Simulation summary

Calculations on an intermediate of the gas-phase silylation Ir(CH2CHCH2)(CO)3 + Si2H6 → Ir(SiH3)(CO)3 + SiH3CH2CHCH2 (singlet, whose only reacting bonds are the old Ir-C and the new Ir-Si) with ωB97X-D3(BJ) yield an Ir-C bond length (bond that breaks during the reaction) of 2.18 Å, a Mayer bond index of the Ir-C bond that the reaction cleaves of 0.79, a d(Si–Si) of the breaking bond of 3.10 Å, a breaking Si–Si bond order from Mayer analysis of 0.18, a r(Ir–Si) for the bond made in the reaction of 2.42 Å and a Mayer bond index of the Ir-Si bond that the reaction creates of 0.70.

With PBE0-D3(BJ), we obtain for gaseous [Ir(CO)4]2 a d_Ir-C (central atom-ligand bond) of 1.912 Å, a q_IAO of the central Ir of 0.65 e, a central-atom Ir charge from Bader charge analysis of 0.54 e and a d(M···M), M = central atom of 2.860 Å.

With ωB97X-D3(BJ), we obtain for the post-reactive complex in the gas-phase reaction of Ir(CH2CHCH2)(CO)3 with HCl to give IrCl(CO)3 and CH3CHCH2 (S = 0) an Ir-C bond length (bond that breaks during the reaction) of 2.15 Å, a Mayer bond index of the Ir-C bond that the reaction cleaves of 1.25, a H-Cl bond length (bond that breaks during the reaction) of 3.67 Å, a Mayer bond index of the H-Cl bond that the reaction cleaves of 0.00, a r(Ir–Cl) for the bond made in the reaction of 2.39 Å and a Mayer bond index of the Ir-Cl bond that the reaction creates of 0.70.

Calculations on gaseous IrMe3⁺ (doublet, cation of: trimethyliridium) with ωB97X-D3(BJ) yield a central atom–ligand distance d(Ir–C) of 1.980 Å and a C–Ir–C valence angle of 110 °.

Calculations on the reactant complex of the gas-phase protolysis Ir(EtCp)(cod) + HI → Ir(cod)I + EtCpH (singlet; EtCpH: 1-ethylcyclopentadiene, cod: 1,5-cyclooctadiene) with ωB97X-D3(BJ) yield an Ir-C bond length (bond that breaks during the reaction) of 2.19 Å, a Mayer bond index of the Ir-C bond that the reaction cleaves of 1.96, a H-I bond length (bond that breaks during the reaction) of 1.64 Å, a Mayer bond index of the H-I bond that the reaction cleaves of 0.86, a r(Ir–I) for the bond made in the reaction of 4.14 Å and a Mayer bond index of the Ir-I bond that the reaction creates of 0.04.

Calculations on the gas-phase protolysis Ir(EtCp)(cod) + N2H4 → Ir(NH2NH)(cod) + EtCpH (EtCpH: 1-ethylcyclopentadiene, cod: 1,5-cyclooctadiene) with ωB97X-D3(BJ) yield a first reactant's reacting Ir–C bond length of 2.21 Å, an Ir-C Mayer BO (reacting bond, reactant 1) of 1.95, a Hirshfeld charge of Ir in the first reactant of 0.19 e, a reacting H-N bond distance in reactant 2 of 1.02 Å and a Mayer's bond order for the reacting hydrogen-nitrogen bond in the second-listed reactant of 0.99.